Calculated properties

r2SCAN+rVV10 predicts that perovskite SrTiO$_3$:Bi,Li (1 Bi_Sr + 1 Li_Sr per 4 f.u.) (lowest arrangement found, stress-free, space group Pm) (remark: not checked against measurements) has an average distance from Sr to its bonded neighbors of 2.666 Å, a minimum bond length around Sr of 2.468 Å, an effective coordination number (ECN) of strontium of 9.8, a largest strontium shift from the ideal position of 0.30 Å, an average distance from Li to its bonded neighbors of 2.182 Å and a minimum bond length around Li of 2.090 Å. r2SCAN+rVV10 gives Sr-site-substituted SrTiO$_3$ in the perovskite structure (1 Cd per 8 f.u.) (stress-free, space group C2) (remark: not checked against measurements) an average distance from Sr to its bonded neighbors of 2.691 Å, a minimum bond length around Sr of 2.518 Å, an effective coordination number (ECN) of strontium of 10.6, a largest strontium shift from the ideal position of 0.08 Å, an average distance from Cd to its bonded neighbors of 2.539 Å and a minimum bond length around Cd of 2.344 Å. r2SCAN+rVV10 predicts that a (110) superlattice composed of the perovskites SrTiO$_3$ and BaZrO$_3$ (1 and 1 cation planes in turn, stress-free, space group Fmm2) (remark: not checked against measurements) has an average distance from Sr to its bonded neighbors of 2.791 Å, a minimum bond length around Sr of 2.653 Å, an effective coordination number (ECN) of strontium of 10.3, a largest strontium shift from the ideal position of 0.27 Å, an average distance from Ba to its bonded neighbors of 2.870 Å and a minimum bond length around Ba of 2.741 Å. r2SCAN+rVV10 gives perovskite-structured SrSnO$_3$ (stress-free, space group Pnma) (remark: not checked against measurements) an average distance from Sr to its bonded neighbors of 2.672 Å, a minimum bond length around Sr of 2.509 Å, an effective coordination number (ECN) of strontium of 8.4, a largest strontium shift from the ideal position of 0.16 Å, an average distance from Sn to its bonded neighbors of 2.057 Å and a minimum bond length around Sn of 2.056 Å.